tetragonal Cd₄TeSeS₂ (space group I4̄2m), Pr replacing Cd, at the chemical potential limit most favorable to the defect | r2SCAN+rVV10 with HSE06 band edges | formation energy with Fermi level in mid gap 0.84 eV
wurtzite GaN (space group P6₃mc), Cd replacing Ga neighboring Sc replacing Ga | HSE06 (remark: shallow levels aren't counted) | highest stable charge 0 e | lowest stable charge -1 e
zinc-blende GaP, Agᵢ diffusion, q=+1 | HSE06 | migration barrier (in all three dimensions) 0.40 eV
monoclinic NbZrO₄(001) surface (space group C2/m), top layer O, then NbO₂, from the bulk band edges | HSE06 | electron affinity 2.40 eV
monoclinic ZrHfO₄ (space group P2₁), O vacancy defect, Wyckoff 2a (0.43, 0.14, 0.37), at the chemical potential limit that most favors the defect | r2SCAN with HSE06 band edges (remark: further charges may be stable) | formation energy with Fermi level in mid gap -0.65 eV
Ni₀.₇₅Pd₀.₂₅Si (space group Pnma), random-alloy phase | r2SCAN | mixing energy 25.7 meV/atom | interaction parameter 0.275 eV per shared site | density 6.47 g/cm³ | volume above Vegard's law 0.6 %
tetragonal ZnCdTe₂ (space group P4̄m2), Cd self-interstitial | r2SCAN+rVV10 with HSE06 band edges (remark: further charges may be stable) | unpaired electrons (charge +2) 0.00 | unpaired electrons (charge +1) 1 | unpaired electrons (charge 0) 0.00
zinc-blende AlAs, Geᵢ diffusion, q=0 | RPA+ on HSE06's orbitals | migration barrier (in all three dimensions) 0.66 eV
Ca3AsBr3 (space group Pm-3m), (110) surface, ending in half a plane of Ca2Br2 over CaAsBr | r2SCAN+rVV10 | outer atoms move out from slab middle (Ca) -0.30 Å | outer atoms move out from slab middle (Br) 0.28 Å
orthorhombic SiO₂ (space group C222₁), Al replacing Si | r2SCAN with HSE06 band edges (remark: further charges may be stable) | zero phonon line (electron capture at charge 0) 4.75 eV | relaxation energy (electron capture at charge 0) 1.45 eV | mean phonon energy (electron capture at charge 0) 88 meV | lower bound on the Huang Rhys factor (electron capture at charge 0) 16.5 | classical barrier to nonradiative capture (electron capture at charge 0) 1.87 eV | emission peak if radiative (electron capture at charge 0) 3.30 eV
rhombohedral Zn₄TeSe₃ (space group R3m), F replacing Te, at the chemical potential limit most favorable to the defect | r2SCAN+rVV10 with HSE06 band edges | formation energy with Fermi level in mid gap 0.96 eV
LiNbO3-type SnZnO₃ (space group R3c), Pm replacing Zn | HSE06 (remark: 4f levels left out) | transition level above valence band (+1/0) 3.13 eV | transition level below conduction band (+1/0) 0.01 eV